{"formula": "Ag5O6Pb2", "sg": "No. 162", "case": "neutral Ag vacancy defect (6-fold site), 26-atom cell, from the pure elements", "xc": "GGA-PBEsol", "formation enthalpy [eV]": 0.52}
{"formula": "HfRe3S4Te4", "sg": "No. 160", "case": "neutral Te-on-Re antisite defect, 24-atom cell, from the pure elements", "xc": "optB86b-vdW", "remark": "doubtful: it includes the strain energy of another functional's geometry", "formation enthalpy [eV]": 3.03}